Calculated properties

Crystal & Space group & System & Method & Substitution energy [eV] \\
\hline
cubic lanthanum zirconate & Fd-3m & Se replacing O (next to 4 La), site fraction 1/28 & DFT-r2SCAN & 6.90 \\